Simulation summary

vdW-DF2 run on La4AuBr5(010) in C2/m, d_slab = 8.1 Å finished: work function = 2.97 eV
TM run on CoPdP(100) in P4/nmm, d_slab = 8.9 Å finished: work function = 4.86 eV
GGA-PBEsol run on Sc5Zn4Al(101) in P4/mmm, d_slab = 9.7 Å finished: work function = 3.65 eV
DFT-LDA run on Mg6Si2N(111) in Fm-3m, d_slab = 4.9 Å finished: work function = 3.70 eV
r²SCAN run on Mg4Pt2Ga3, slab cut parallel to the (100) plane, thickness ≈ 14 Å, indices referred to the ordered cell, Li substituted for the outermost Mg finished: work function = 3.05 eV
HSE run on ZrNi2Cu(100) in I4/mmm, d_slab = 7.6 Å finished: work function = 3.87 eV
HSE run on Mg4Zn3(10-11) in P6_3/m, d_slab = 7.7 Å finished: work function = 3.41 eV
HSE03 run on BaMgPtGe2(100) in I-4m2, d_slab = 8.8 Å finished: work function = 3.26 eV